| Compound | Space group | Functional | Remark | Result |
|---|---|---|---|---|
| Zr2Cu2Ga | P4/mbm | r²SCAN | metallic, and in good metals electrons carry most of the heat | B/G ratio 2.63; speed of sound (longitudinal) 5.13 km/s; transverse sound velocity 2.58 km/s; average acoustic velocity 2.89 km/s; characteristic Debye temperature Θ 335 K; κ_ph,min 0.87 W/m-K |
| Sr5LaSe6 | C2/m | r2SCAN+rVV10 | - | mean ε2 over 800–2500 nm (interband only, no Drude term) 0.30 |
| Sr5Ca3Mn5Ti3O24 | P1 | r2SCAN+U | - | shortest Mn–O distance 1.87 Å; shortest Ti–O distance 1.90 Å; shortest Ca–O distance 2.40 Å; shortest Sr–O distance 2.48 Å |
| Cs4Ga2S5 | P-1 | HSE06 | - | calculated bandgap energy 3.92 eV |